First-principles data

Q: What does r2SCAN meta-GGA give for ordered In0.5Ga0.5P in R-3m, #166?
A: The ΔHf is 0.0 eV/atom.

Task: estimate the GGA-PBEsol result for NiAgIn in P6_3/mmc, #194.
Answer: ΔHf 0.2 eV/atom

Q: What does PET-OMat-S (machine-learned potential) give for HfTi3Si3Ge in Pm?
A: The ΔHf is -0.7 eV/atom.

Q: What does GGA-PBE give for Co2ZrSi6 in Immm, #71 (remark: doubtful: it includes the strain energy of another functional's geometry)?
A: The ΔHf is -0.4 eV/atom.

Task: estimate the MACE-MPA-0 (machine-learned potential) result for InGa2Al3N6 in Pm, #6.
Answer: ΔHf -0.9 eV/atom

Q: What does rev-vdW-DF2 give for GeBi2Sb2Te7 in P-3m1, #164?
A: The ΔHf is -0.2 eV/atom.

Task: estimate the GGA-PBE result for Li2CuBi in Fm-3m, #225.
Answer: ΔHf -0.2 eV/atom

Q: What does PBE+D3(BJ) give for Al2PAs in R3m (remark: doubtful: it includes the strain energy of another functional's geometry)?
A: The ΔHf is -0.5 eV/atom.

Q: What does PBE+D3(BJ) give for Ta2W2S5Se3 in Cm, #8?
A: The ΔHf is -0.9 eV/atom.

Task: estimate the PET-OMat-S (machine-learned potential) result for TaRuNiCo in Pmmm, #47.
Answer: ΔHf -0.3 eV/atom

Q: What does GGA-PBE give for ordered PbTe0.5S0.5 in R-3m, #166?
A: The ΔHf is -0.5 eV/atom.

Q: What does DFT-LDA give for SnSSe in P6_3mc, #186?
A: The ΔHf is -0.2 eV/atom.

Q: What does GGA-PBEsol give for Rb4PBr in P-6m2, #187?
A: The ΔHf is -0.7 eV/atom.

Task: estimate the PBE+U result for Bi2Fe2Al2O9 in Pbam, #55.
Answer: ΔHf -2.3 eV/atom

Q: What does PET-OMat-S (machine-learned potential) give for CoV2 in Fm-3m, #225?
A: The ΔHf is 0.3 eV/atom.

Task: estimate the DFT-LDA result for LuTaO4 in Pnc2 (remark: doubtful: it includes the strain energy of another functional's geometry).
Answer: ΔHf -3.7 eV/atom

Q: What does SCAN give for K3Cl2Br in Immm, #71 (remark: doubtful: it includes the strain energy of another functional's geometry)?
A: The ΔHf is -2.2 eV/atom.

Task: estimate the GGA-PBEsol result for SiSb in P-6m2, #187.
Answer: ΔHf 0.5 eV/atom

Q: What does TPSS give for HfWO4 in P2_1, #4 (remark: doubtful: it includes the strain energy of another functional's geometry)?
A: The ΔHf is -2.6 eV/atom.

Q: What does GGA-PBE give for Pt7FeNi8 in Fmmm?
A: The ΔHf is -0.1 eV/atom.

Task: estimate the GGA-PBE result for BaSnHf2O6 in P4/mmm, #123 (remark: doubtful: it includes the strain energy of another functional's geometry).
Answer: ΔHf -3.0 eV/atom

Q: What does MACE-MPA-0+D3(BJ) (machine-learned potential) give for ordered Bi2S1.5Te1.5 in P2/m, #10?
A: The ΔHf is -0.3 eV/atom.

Task: estimate the PBE+U result for LiScMn2O4 in P4/nmm, #129.
Answer: ΔHf -2.3 eV/atom

Task: estimate the r2SCAN meta-GGA result for BiGaO3 in C2/m, #12 (remark: doubtful: it includes the strain energy of another functional's geometry).
Answer: ΔHf -1.6 eV/atom